DFT results

## KGa3 (F222), gallium-site aluminum (5-fold site), substitution level 1/18
DFT-LDA results
remark: doubtful: it includes the strain energy of another functional's geometry
substitution energy: 0.25 eV

## La2AuCu2 (P4/mbm), Co substituting for Cu, 1 in 12
HSE results
density of states within about 0.4 eV of the Fermi level: 0.601 states/eV per atom

## FeCo2InN (P4/mmm), nitrogen-site phosphorus, substitution level 1/6
r²SCAN results
density of states within about 0.4 eV of the Fermi level: 0.464 states/eV per atom
spin polarisation near the Fermi level: -52.03 %
net spin moment of the cell: 26.35 μB
largest spin moment on one atom: 2.288 μB

## NbPtS4 (P-3m1), Cl substituting for S (next to 3 Nb), 1 in 16
rVV10 results
density of states within about 0.4 eV of the Fermi level: 0.351 states/eV per atom

## Pd2AgCuIn (R3m), neutral silver on the indium site, 35-atom supercell, referenced to the pure elements
optPBE-vdW results
remark: doubtful: it includes the strain energy of another functional's geometry
defect formation energy: -0.56 eV

## LaYAgCu, (110) film, ~8 Å thick, outermost Ag replaced by Zn
GGA-PBEsol results
density of states within about 0.2 eV of the Fermi level: 1.036 states/eV per atom

## (100) CrRh surface (Cmmm), 8.6 Å thick layer
r2SCAN+rVV10 results
density of states within about 0.2 eV of the Fermi level: 1.319 states/eV per atom

## Mg2ScTaO6 (R3), scandium-site titanium, substitution level 1/4
AM05 results
net spin moment of the cell: 0.998 μB
largest spin moment on one atom: 0.757 μB

## purple plague (AuAl2), gold-site silver, substitution level 1/8
SOGGA11 results
density of states within about 0.4 eV of the Fermi level: 0.300 states/eV per atom

## BaTi2Nb2O6 (Cmmm), oxygen-site fluorine (6-fold site), substitution level 1/18
r²SCAN results
substitution energy: -0.48 eV

## Ag4Zn5Al (P4/mmm)
r²SCAN results
volume: 15.6 Å³/atom

## (110) Ti3Pt5 surface (P4/mmm), 9.3 Å thick layer
HSE results
computed band gap: 0.00 eV